* intermetallic Nb$_{8}$Fe (Fmmm), external pressure of 4 GPa: DFT (r2SCAN) mean atomic volume 16.7 Å3/atom
* palladium platinum silicide (PdPtSi$_{2}$) (P4mm), -1% axial strain in the [100] direction: HSE03 mean atomic volume 14.2 Å3/atom
* intermetallic MnPd$_{2}$Al$_{4}$ (R$\bar{3}$m), ferromagnetically ordered: DFT-LDA DOS near E$_{F}$ (about ±0.4 eV) 0.561 states/eV per atom, spin polarization ratio near the Fermi energy -55.31 %, maximum site-projected spin moment 1.758 μ_B
* intermetallic MoPt$_{5}$Cu$_{4}$ (P4/mmm), +1% equibiaxial strain in (001): DFT (r2SCAN) cell length a 2.793 Å, lattice constant c 17.82 Å, crystal density 15.83 g/cm3, ⟨d$_{NN}$⟩ 2.646 Å, shortest bond length from Mo to its first coordination sphere 2.738 Å, longest Mo bond length in the first coordination shell 2.793 Å
* Fe2Co2Ni3 (Cmmm): SevenNet-0 (machine-learned potential) ΔH$_{f}$ 0.06 eV per atom
* Nd2InGa (P4/mmm): DFT (r2SCAN) net magnetic moment μ 1.96 Bohr magnetons per atom
* TiGeSi$_{2}$O$_{8}$ (P3): optB88-vdW CBM effective mass 3.06 m_e
* SrRuTeO$_{6}$ (P$\bar{3}$1c): MACE-MPA-0+D3(BJ) (machine-learned potential) mean atomic volume 14.5 Å3/atom